Computed values

[HSE06 on r2SCAN+rVV10 geometries] Pbcn Hf0.5Zr0.5O2 (110) slab in vacuum (4 cation layers), hkl relative to a 5.0 Å × 5.7 Å × 5.2 Å cell, alternating Hf and Zr cation planes, unpassivated (remark: not checked against measurements; the k-mesh can miss a band edge): ionisation energy (mean of both faces) = 7.35 eV, electron affinity (mean of both faces) = 1.68 eV, calculated band gap (counting any surface states) = 5.67 eV
[transition-state theory on optB88-vdW//r2SCAN+rVV10] bare TiN(100) surface, reaction Ru(tmm)(CO)3 → Ru(tmm)(CO)2* + CO* (Ru(tmm)(CO)3 = tricarbonyl(trimethylenemethane)ruthenium) at a full inhibitor layer of HCOOH (bound by HCOOH → CHO2* + ½ H2; 5.6 per nm²), 1.78 nm² slab cell, gas phase at 10 Pa (remark: not checked against measurements; a product has no bond to the surface, and might desorb; no saddle was found; the product can fall back, so it assumes a further step that takes 1 s; the products lie above the transition state; with estimated vibrations): log10 of the net rate per site in s⁻¹, ignoring competing reactions (150 °C) = -26.4, log10 of the net rate per site in s⁻¹, ignoring competing reactions (250 °C) = -23.9, log10 of the net rate per site in s⁻¹, ignoring competing reactions (350 °C) = -22.2
[ωB97X-D3(BJ)] gaseous Mo(CO)4(N2)⁻, doublet, anion of: tetracarbonyl(dinitrogen)molybdenum: zero-point energy = 1.099 eV
[LAK + defect scattering theory] molybdenum (Im-3m), monovacancy: residual resistivity in the dilute limit = 7.58 μΩ cm per at.%
[DFT-HSE06] monoclinic (P21/c) HfO2 with Mn on 9.38% of the cation sites and compensating vacancies on 4.69% of the O sites, stress-free, one quasi-random Hf29Mn3O61 cell: mean static permittivity (at fixed strain) = 16.4, lowest principal static permittivity (at fixed strain) = 14.5, middle principal static permittivity (at fixed strain) = 17.0, highest principal static permittivity (at fixed strain) = 17.6
[harmonic transition-state theory on r2SCAN+rVV10//rev-vdW-DF2] the reaction Ir(MeCp)(chd)* + H* → Ir(chd)* + MeCpH* on Ir(211), MeCpH: 1-methylcyclopentadiene, chd: 1,3-cyclohexadiene (remark: the same calculation in rev-vdW-DF2 missed its lab check on barriers; the saddle is only one stage's, and another may be higher; DFT didn't follow the whole path): log10 of the forward rate constant in s⁻¹ (200 °C, per site at unit coverages) = -12.1, log10 of the forward rate constant in s⁻¹ (300 °C, per site at unit coverages) = -7.7, log10 of the forward rate constant in s⁻¹ (400 °C, per site at unit coverages) = -4.7, log10 of the backward rate constant in s⁻¹ (300 °C, per site at unit coverages) = -16.1
[HSE06-D3(BJ)//r2SCAN+rVV10] otherwise H-passivated Si(001)-2×1 surface, reaction SiCl3* + H* → SiCl2* + HCl(g) (elimination from an adsorbed fragment; the group's Cl leaves with the other site's H) at neighbouring atoms of two dimers in one row (Si-SiCl3 and Si-H), surface cell area 2.36 nm² (remark: not checked against measurements): reaction energy (to the separated products, at the best site found) = 2.10 eV
[r2SCAN+rVV10 on rescaled rev-vdW-DF2 geometries] subsurface interstitial P under the Ni-terminated δ-Ni2Si(100) surface, axes b < a < c, 1.9 P atoms/nm², most stable site up to 2.15 Å deep (remark: the same calculation in rev-vdW-DF2 missed its lab check on pure metals; the clean slab may be magnetic; a host atom moved far off its site): absorption energy (P taken from gaseous PH3 minus 3/2 H2, negative if exothermic) = -0.37 eV
[RPBE//rev-vdW-DF2] reaction Ru(acac)2(CO)2* → Ru(acac)2(CO)* + CO* on Ru(0001) precovered with 5.7 NH per nm², 1.59 nm² cell, acac: acetylacetonate (remark: the reactant is unbound in this method, so this means little): activation barrier from the adsorbed reactant = 0.16 eV
[ωB97M-V//ωB97X-D3(BJ)] dissociation of SnF2Br⁻ into SnFBr⁻ and F in the gas phase (remark: not checked against measurements): dissociation energy at 0 K = 5.48 eV
[PBEsol on r2SCAN geometries] amorphous Pd80Si20 with one added W atom, initially placed in the largest voids and relaxed, averaged over sites (remark: the same calculation in r2SCAN missed its lab check; a learned potential made the glass; single hops understate the barrier to diffusion): barrier of the easiest single hop = 1.07 eV
[PBE0-D3(BJ)] gas-phase reaction SiMe(OMe)3 + HF → SiF(OMe)3 + CH4 (remark: not checked against measurements; the barrier from the reactants' complex may be much higher): activation enthalpy at 298 K (one step, from separated reactants) = 128.3 kJ/mol, activation entropy at 298 K and 1 bar (one step, from separated reactants) = -161 J/(mol K)
[r2SCAN+rVV10] amorphous Si3N4 with 4.3×10¹⁴ cm⁻² NH2 and 4.3×10¹⁴ cm⁻² NH, reaction WF6 → WF5* + F* at a full inhibitor layer of acetylacetone (enol) (bound by Hacac + NH2* → C5H7O2* + NH3; 3.4 per nm²), less one molecule per cell,, 1.16 nm² surface unit cell (remark: an unconfirmed saddle; one patch of a glass that a learned potential made; the slab has a lower form): Bader charge of the reacting Si atom at the transition state = 3.13 e, Bader charge of the reacting N atom at the transition state = -1.29 e, Bader charge of the reacting W atom at the transition state = 3.34 e, Bader charge of the reacting F atom at the transition state = -0.82 e
[ωB97M-V//ωB97X-D3(BJ)] gas-phase dissociation of the weakly bound complex CH2ClI⁻ into CH2Cl and I⁻ (remark: not checked against measurements): dissociation energy at 0 K = 0.27 eV
[r2SCAN on r2SCAN+rVV10 geometries] α-cristobalite SiO2(101) surface with 4.9 single silanol groups per nm², C atom (in C4H9AlO; bonded to O and 2 C) of the adsorbed product of the step O-AlMe(OiPr)* + H → O-AlMe(OCMe2)* + H2 (earlier: AlMe2(OiPr) monomer binds at O-H and loses Me as CH4), surface coverage 0.61 nm⁻² (remark: the product may have lower forms): Bader charge of C (ground state) = 0.51 e, Bader charge of C (with the core hole, counting its charge) = -0.34 e, local spin moment of C (ground state) = 0.45 μB, local spin moment of C (with the core hole) = 0.49 μB, adsorbate's gain of Bader electrons with the core hole (which overstates the charge transfer) = 0.10
[B2GP-PLYP-D3(BJ)//ωB97X-D3(BJ)] cleavage of the CH2FC–N bond in gas-phase CH2FCN, parent molecule: fluoroacetonitrile (remark: not checked against measurements): bond dissociation energy at 0 K = 8.96 eV